{"compound": "C", "space_group": "Fd-3m", "system": "substitutional nickel dopant (Ni_{C}), charge +1, spin 1/2, about C2v symmetry, nucleus: C with 4 C at 1.51 to 1.55 Å, 2.62 Å from the atom with the most spin, mean of 4 alike", "method": "r2SCAN on HSE06 geometries", "remark": "in a test radical the isotropic part was over 25% off the all-electron value", "A_iso(¹³C) [MHz]": 6.51, "anisotropic ¹³C HFC A_aniso (A∥ = A_iso + 2A_aniso) [MHz]": 1.41}
{"compound": "4H-SiC", "space_group": "P6_3mc", "system": "ruthenium substituting for silicon (Ru_{Si}), 4H polytype, charge +1, spin 1/2, on the hexagonal site of Si, about C1 symmetry, nucleus: C with 3 Si at 1.90 to 1.91 Å and 1 Ru at 1.95 Å, 1.95 Å from the atom with the most spin, mean of 3 alike", "method": "HSE06", "remark": "sensitive to the k-mesh", "A_iso(¹³C) [MHz]": -10.8, "anisotropic ¹³C HFC A_aniso (A∥ = A_iso + 2A_aniso) [MHz]": 3.80, "∫(ρ↑ − ρ↓) dV over the atom's Voronoi cell [electrons]": 0.018, "l = 0 projected spin population in the atom's PAW sphere [electrons]": -0.001, "site-projected net spin of p character (PAW sphere) [electrons]": 0.003}